DFT-PBEsol gives CuHg2As2O8 [P-1] a Voigt–Reuss–Hill shear modulus of 15.45 GPa, a Hill-averaged Young's modulus of 40.70 GPa, a highest Γ-point phonon frequency of the simulation cell of 788.4 cm^-1, a largest single-site spin moment (m_max) of 0.601 μB, a VRH Poisson's ratio of 0.317 and a longitudinal sound speed in the polycrystalline material of 2.979 km s⁻¹.